Simulation summary

SnGe3Br8 [P-6m2] by rev-vdW-DF2 -> calculated E_g^dir 2.182 eV
fluorite-type CoSi2 [Fm-3m], -0.5% uniaxial strain along [111] by PBE (remark: without LO-TO splitting) -> highest-frequency Γ mode without LO–TO splitting 334 cm^-1